DFT results

| Crystal | Symmetry | Method | Remark | Rate of change of the band gap with pressure [meV/GPa] | Calculated hydrostatic deformation potential of the gap (dE_g/dlnV) [eV] | Calculated dE_g^dir/d ln V [eV] | Incompressibility K [GPa] |
|---|---|---|---|---|---|---|---|
| SmHP4O12 | P-1 | r²SCAN | 4f levels left out | 93.0 | -2.56 | -2.58 | 27.6 |